Simulation summary

Q: What does DFT-PBEsol give for I substituting for S in Tl3VS4 (space group I-43m) (1 in 16)?
A: The a is 7.495 Å, the mean dopant–nearest-neighbour distance is 2.578 Å and the change in cell volume per atom is 2.598 %.

Task: estimate the r²SCAN+D3(BJ) result for monoclinic S2 Se2 Sn1 Ta1 (space group #6).
Answer: a 5.955 Å, unit cell dimension b 3.611 Å, unit-cell edge length c 6.649 Å, calculated density 6.061 g/cm^3, mean nearest-neighbour distance 2.525 Å and angle β between the conventional lattice vectors a and c 91.16 deg